Computed values

ordered Ge0.75Si0.25 (space group P3m1), As_Si (site 2 of 2), site fraction 1/8 by PBE (remark: doubtful: it includes the strain energy of another functional's geometry) => substitution energy 0.27 eV
Ta3CN2 (space group R32) by rVV10 => calculated band gap 0.00 eV
gamma-Ge3N4, Li_i×, 28-atom host supercell, N-rich regime by PBE (remark: doubtful: it includes the strain energy of another functional's geometry) => formation energy 2.82 eV
Ni2GeSi (space group P21), (100) surface, 9.1 Å film by RPBE => density of states within about 0.2 eV of the Fermi level 0.358 states/eV per atom